FrCrSe₂, (11-20) slab, about 8 Å thick (on the ordered crystal's own axes), with Cs for the outermost Fr by r²SCAN -> ionization potential (IP) 3.24 eV
(101) scheelite SrWO₄ surface, 9.8 Å film by HSE06 -> ionization potential (IP) 6.92 eV
(11-20) NaSe surface (P6₃/mmc), 4.7 Å film by r²SCAN -> ionization potential (IP) 4.17 eV
(100) PbSn₂Te₃ surface (Immm), 4.5 Å film by N12 -> ionization potential (IP) 4.23 eV
Hf₂Se₃Te (Pm), two-dimensional crystal, 2 layers by r2SCAN+rVV10 (remark: doubtful) -> ionization potential (IP) 5.20 eV
RhTeBr, S_Br in a sheet, 1 in 12 by HISS (remark: doubtful) -> ionization potential (IP) 6.36 eV
(10-10) RbNiBr₃ surface (P6₃/mmc), 12.5 Å film by r²SCAN (remark: not the ground state) -> ionization potential (IP) 5.45 eV
(010) BaCaSi surface (Pnma), 7.5 Å film by rMS-RPBEl -> ionization potential (IP) 2.58 eV
(001) K₂TlBr₃ surface (Immm), 20.9 Å film by HSE12 -> ionization potential (IP) 5.77 eV
(010) K₂Se₅ surface (C2/m), 12.4 Å film by TM -> ionization potential (IP) 4.38 eV
(10-10) NiGaF₆ surface (R-3), 5.6 Å film by r²SCAN -> ionization potential (IP) 9.69 eV
(100) CsGdTe₄ surface (P4/nbm), 13.5 Å film by HISS -> ionization potential (IP) 4.93 eV